Simulation summary

Formula  Space group  Theory  Volume [Å3/atom]
Ti2WSi6  C222  GGA-PBEsol  13.6